First-principles data

| crystal | symmetry | functional | result |
|---|---|---|---|
| PdPt3In4 | R3, rhombohedral | DFT-r2SCAN | In 5p orbital occupancy per atom 2.1; In 5p-band center vs. E_F (occupied states) -4.04 eV |
| Mn3Ir | Cmcm, orthorhombic | DFT-r2SCAN | net magnetic moment μ 0.97 Bohr magnetons per atom |
| BaDy2NiO5 | Immm | r2SCAN+U | elastic shear modulus 77.5 GPa; Young's modulus 198 GPa; Poisson ratio 0.28; theoretical density 8.12 g/cm³; bulk modulus B 147 GPa; universal anisotropy index A^U 0.60 |
| Cs5SiP3 | Pnma, orthorhombic | r2SCAN+rVV10 shifted to the HSE06 gap | theoretical optical absorption onset relative to E_g 0.31 eV; direct absorption onset at α = 10 μm⁻¹ 2.37 eV; direct optical absorption coefficient α at λ = 589 nm 3.7 per μm; photovoltaic efficiency limit of a 0.5 μm film from direct optical transitions 21.2 % |